EAM (force field) run on Co3Ni2Ag (11-20) [P-6m2], d_slab = 6.4 Å finished: surface energy per unit area = 1.68 J/m²
DFT (LDA) run on SrPb4SeS4 [Imm2] (remark: doubtful: it includes the strain energy of another functional's geometry) finished: E_mix (ref. SrPb4Se5 and SrPb4S5, both Immm) = -0.218 meV/atom
DFT-PBEsol run on Zr5C4N [Immm] finished: mean density of states in a window of roughly ±0.2 eV centred on E_F = 0.178 states/eV per atom, Hill-averaged shear modulus G_H = 180.8 GPa, modulus of elasticity (Hill average) = 434.7 GPa, VRH Poisson's ratio = 0.203, longitudinal acoustic velocity (polycrystalline average) = 8.407 km/s, polycrystalline transverse sound velocity = 5.135 km/s
DFT-HSE06 run on RbInPo [Cmcm] (remark: doubtful: it includes the strain energy of another functional's geometry) finished: E_f = -0.66 eV/atom
DFT-PBEsol run on Ca3PtPd2Ni6 [C2/m], Ag_Ni, 1 of 18 replaced (remark: doubtful: it relaxed to a cell whose proportions differ from the given one's by over 8%) finished: substitution energy E_sub = 0.16 eV
DFT-PBEsol run on Ca2Pd3Sn2 [R3m], neutral Ca vacancy (13-fold site), 28-atom cell (remark: doubtful: the cell, or its vacuum, may be too small for this result) finished: average outward movement of the atoms coordinating the defect site = -0.289 Å, maximum atomic displacement in the host lattice = 1.049 Å
DFT-HSE06 run on Hf5CrN6 [P2/m], neutral v_Hf (site 1 of 3), 24-atom host supercell finished: mean density of states in a window of roughly ±0.4 eV centred on E_F = 0.179 states/eV per atom, spin polarization near the Fermi level = -14.42 %, total spin magnetic moment of the cell = 4.769 μ_B, maximum local spin moment = 2.415 μ_B
HSE12 run on Mg2SeTe [R3m], (11-20) surface, 19.7 Å film finished: electron affinity (EA) = 3.20 eV
DFT-HSE06 run on Mg2CdS2Se (100) [Cmc21], d_slab = 18.5 Å finished: electron affinity (EA) = 3.28 eV
SevenNet-l3i5 (machine-learned potential) run on CsK3Au2Sb2 [Pm], neutral v_Cs, pure-element reservoirs, 32-atom supercell (remark: doubtful: it relaxed to a cell whose proportions differ from the given one's by over 8%) finished: E_f = 0.75 eV
DFT-PBEsol run on CdHg4SeTe4 [P1] finished: calculated electronic band gap = 0.00 eV
DFT-PBEsol run on La6RhCo [R-3] finished: mean density of states in a window of roughly ±0.4 eV centred on E_F = 1.194 states/eV per atom